DFT results

According to GGA-PBEsol, the band of the Si-O stretch of OH bonded to Si (mixed with the bend of OH bonded to Si; motion of the slab's own bonds; 5 modes per cell) at the reacting site before the step O-H* + SiH3(NiPr2) → O-SiH3* + HNiPr2 on hydroxylated (101) face of α-cristobalite SiO2 with 4.9 OH nm⁻² present as single silanols (simulation cell of 1.6 nm²) has an average length of the bonds undergoing the stretching vibration of 1.641 angstrom.